{"formula": "ZrIr2Zn", "sg": "No. 123", "xc": "DFT-r2SCAN", "a-axis lattice constant [angstrom]": 4.172, "unit-cell parameter c [angstrom]": 3.564, "mass per unit volume [g/cm³]": 14.49, "mean nearest-neighbour distance [angstrom]": 2.743}
{"formula": "HgInAlTe4", "sg": "No. 82", "xc": "PET-MAD-S 1.6 (machine-learned potential)", "lowest optical phonon frequency at Γ (imaginary shown as negative) [cm⁻¹]": 40.55, "κl,avg (300 K) [W m⁻¹ K⁻¹]": 1.830, "lattice thermal conductivity perpendicular to the c axis at 300 K [W m⁻¹ K⁻¹]": 1.829, "lattice thermal conductivity parallel to c (300 K) [W m⁻¹ K⁻¹]": 1.831, "mean phonon thermal conductivity κph at 300 K, excluding phonon-isotope scattering [W m⁻¹ K⁻¹]": 1.843}
{"formula": "SrCo2Al3", "sg": "No. 191", "xc": "SevenNet-l3i5 (machine-learned potential)", "second-order elastic constant C44 [GPa]": 56.07, "Poisson's ratio (Voigt–Reuss–Hill average)": 0.315, "vL (polycrystal) [km/s]": 5.338, "transverse elastic wave velocity in the polycrystal [km/s]": 2.776, "θD from the mean sound velocity [K]": 358.1}
{"formula": "BaMg2Cu2", "sg": "No. 139", "xc": "HSE03+SOC", "theoretical bandgap energy [eV]": 0.00}